DFT results

According to r2SCAN, monoclinic Ti6Nb3Zn [P2_1/m] has a volume per atom of 17.3 Å³ per atom.
At the r2SCAN level, trigonal RbSn(SO4)2 [P-3] shows a volume per atom of 15.4 Å³ per atom.
At the r2SCAN level, monoclinic CoRhIr2 [Cm] shows a volume per atom of 13.4 Å³ per atom.
According to r²SCAN+rVV10, tetragonal BaMg2As2 [I4/mmm] has a volume per atom of 25.5 Å³ per atom.